When SnTi2S2Se4 (P3m1) is calculated with r2SCAN+rVV10, the N(E) within ~0.2 eV of EF is 0.105 states/eV per atom.
We ran DFT-PBEsol on CdSc2Zr (P4/mmm) (+0.75% biaxial strain in the (001) plane) and found that its N(E) within ~0.2 eV of EF is 1.040 states/eV per atom, its Fermi-surface average of vF is 2.338 10⁵ m/s, its strain energy is 0.380 meV atom⁻¹ and its mean in-plane stress σ∥ (positive = tensile) is 0.574 GPa.
We ran r2SCAN+rVV10 on Ge3Si3C4 (R3m) (at 1 GPa) and found that its N(E) within ~0.2 eV of EF is 0.197 states/eV per atom.
When rock-salt HfN (Fm-3m) is calculated with WC, the N(E) within ~0.2 eV of EF is 0.302 states/eV per atom and the Fermi-surface average of vF is 10.96 10⁵ m/s.
We ran r2SCAN+SOC on Zr4AgIn3 (P4/mmm) and found that its N(E) within ~0.2 eV of EF is 0.634 states/eV per atom.
We ran MS-B86bl on manganese distannide (I4/mmm) (remark: not the ground state) and found that its N(E) within ~0.2 eV of EF is 0.619 states/eV per atom, its Fermi-surface average of vF is 6.571 10⁵ m/s, its spin polarisation near the Fermi level is -33.56 % and its maximum spin magnetic moment on a single atom is 3.840 μB. Experimentally, MnSn2 (tetragonal, I4/mcm) has an ordered moment of 2.33 μB (for Mn, 4.2 K).
When Mn2HgGa (P4/mmm) is calculated with MS-B86bl, the N(E) within ~0.2 eV of EF is 0.620 states/eV per atom, the Fermi-surface average of vF is 3.929 10⁵ m/s, the spin polarisation near the Fermi level is -36.99 % and the maximum spin magnetic moment on a single atom is 3.170 μB.
When Hf4AuGeC2 (P-6m2) (+3% biaxial strain in the (0001) plane) is calculated with MVS, the N(E) within ~0.2 eV of EF is 0.429 states/eV per atom.
When HfTaAl (P63/mmc) is calculated with WC, the N(E) within ~0.2 eV of EF is 0.386 states/eV per atom, the Hill-averaged shear modulus GH is 77.80 GPa, the Young's modulus E in the Hill approximation is 199.8 GPa, the C11 is 268.1 GPa, the C12 is 125.4 GPa and the C13 is 62.49 GPa.
We ran WC on CaPt2AlSn (P4/nmm) (-1% uniaxial strain along [110]) and found that its N(E) within ~0.2 eV of EF is 0.564 states/eV per atom.
We ran PBEsol+SOC on Ti2ZrCo3 (P4/mmm) (on the lattice of Hf2ZrCo3) and found that its N(E) within ~0.2 eV of EF is 1.102 states/eV per atom, its maximum spin magnetic moment on a single atom is 0.876 μB and its highest atom-resolved orbital moment mL in absolute value is 0.046 μB.
When Zr6NiBi2 (P-62m) is calculated with DFT-HSE06, the N(E) within ~0.2 eV of EF is 0.527 states/eV per atom.